According to r2SCAN+rVV10//rev-vdW-DF2, the reaction Ni(EtCp)2* → Ni(EtCp)* + (EtCp)* on Ni/Si-terminated NiSi(111) precovered with 3.9 CH3 per nm² (in-plane cell area 1.54 nm²) (remark: the same calculation in rev-vdW-DF2 missed its lab check on clean surfaces' barriers; a lower path may have been missed; any barrier to entering the layer is left out; DFT didn't follow the whole path) has an energy of the activated complex relative to the reactant in the gas phase of -0.36 eV.
At the rev-vdW-DF2 level, the reaction IrCp(CO)2* → IrCp(CO)* + CO* on Ir(111) precovered with 3.7 NH per nm² (in-plane cell area 1.61 nm²) (remark: this method missed its lab check on clean surfaces' barriers; the layer has a lower arrangement that the search missed; the search may have missed a lower arrangement of the layer) shows an energy of the activated complex relative to the reactant in the gas phase of -2.46 eV.
At the r2SCAN+rVV10//rev-vdW-DF2 level, the surface reaction CH<sub>3</sub>CH(CH<sub>3</sub>)OH_ads → CH<sub>3</sub>CH(CH<sub>3</sub>)O_ads + H_ads on Ru(0001) with 9.8 × 10¹⁴ cm⁻² of preadsorbed O (in-plane cell area 1.02 nm²) (remark: the same calculation in rev-vdW-DF2 missed its lab check on clean surfaces' barriers; any barrier to entering the layer is left out) shows an energy of the activated complex relative to the reactant in the gas phase of -0.01 eV.
At the RPBE//rev-vdW-DF2 level, BH<sub>3</sub>* → BH<sub>2</sub>* + H* on Mo(110) precovered with 2.7 N(CH<sub>3</sub>)<sub>2</sub>/nm² (in-plane cell area 1.12 nm²) (remark: any barrier to entering the layer is left out) shows an energy of the activated complex relative to the reactant in the gas phase of -2.17 eV.
According to rev-vdW-DF2, the reaction HCOOH* → CHOH* + O* on Rh(111) precovered with 1.3 hfac per nm² (1.57 nm² cell, hfac: hexafluoroacetylacetonate) (remark: this method missed its lab check on clean surfaces' barriers; the barrier may be too high, as the path starts above the reactants' lowest state; any barrier to entering the layer is left out) has an energy of the activated complex relative to the reactant in the gas phase of 0.16 eV.
At the rev-vdW-DF2 level, the reaction Rh(CH2CHCH2)(CO)2* → Rh(CO)2* + CH2CHCH2* on Si-terminated MnP-type RhSi(011) (axes b < a < c) precovered with 20.2 Rh per nm² (in-plane cell area 1.58 nm²) (remark: this method missed its lab check on clean surfaces' barriers; the surface itself rearranges) shows an energy of the activated complex relative to the reactant in the gas phase of -4.37 eV and a change in apparent activation energy relative to the clean surface, both measured from the gas phase of -1.69 eV.
At the RPBE//rev-vdW-DF2 level, the reaction TiCpCl3* → Ti(cyclo[CCHCHCHCH])Cl3* + H* on Si-terminated C54-TiSi2(111) precovered with 3.7 N(CH3)2 per nm² (in-plane cell area 1.36 nm²) (remark: the layer rearranges into a higher form than its reference, and a lower one may exist) shows an energy of the activated complex relative to the reactant in the gas phase of 3.67 eV and a change in apparent activation energy relative to the clean surface, both measured from the gas phase of 1.95 eV.
At the rev-vdW-DF2 level, the surface reaction HF(a) → F(a) + H(a) over Si-terminated Mo<sub>3</sub>Si(110) precovered by F at 17.7 per nm² (in-plane cell area 1.35 nm²) (remark: this method missed its lab check on clean surfaces' barriers; the barrier may be too high, as the path starts above the reactants' lowest state; the surface itself rearranges; the layer rearranges into a higher form than its reference, and a lower one may exist) shows an energy of the activated complex relative to the reactant in the gas phase of 1.81 eV and a change in apparent activation energy relative to the clean surface, both measured from the gas phase of 1.69 eV.
At the rev-vdW-DF2 level, the reaction AlH3(N(CH3)3)* → AlH2(N(CH3)3)* + H* on Al-terminated θ-CuAl2(001) precovered with 21.9 Cu per nm² (in-plane cell area 1.46 nm²) (remark: this method missed its lab check on clean surfaces' barriers; the layer has a lower arrangement that the search missed; the surface itself rearranges; counts from the reactant's rearranged layer; the layer is metastable) shows an energy of the activated complex relative to the reactant in the gas phase of -2.48 eV and a change in apparent activation energy relative to the clean surface, both measured from the gas phase of -1.38 eV.